Simulation summary

Q: What does HSE06+D3(BJ) give for hafnium tin platinum sulfide (HfSnPtS6) (P3m1)?
A: The calculated smallest direct gap is 2.260 eV.

Q: What does hybrid DFT (HSE06) give for Al2Ga3N3As2 (C2)?
A: The calculated smallest direct gap is 2.103 eV and the hole mass (harmonic mean over directions) is 1.390 m_e.